| Formula | Symmetry | Method | Result |
|---|---|---|---|
| GdSc2 | P6/mmm | DFT-PBE | net magnetic moment μ 0.0 μB/atom |
| LiNiF4 | C2 | r2SCAN+U | density 3.77 g/cm^3; formation energy with respect to competing phases 33 meV atom⁻¹ |
| LiCaGdSn | F-43m, no. 216 | DFT-r2SCAN | bulk modulus 43 GPa |
| BaY2O4 | Pnma | DFT-r2SCAN | heat of formation -3.6 eV/atom |